First-principles data

Calculations on In substituting for Ni in NiSi2 in Fm-3m (1 in 16) with PBEsol yield a substitutional energy of 4.89 eV.